crystal & symmetry & method & formation energy from the elements [eV atom⁻¹] \\
\hline
LiScS2 & I41/amd & HSE06 hybrid DFT & -1.9 \\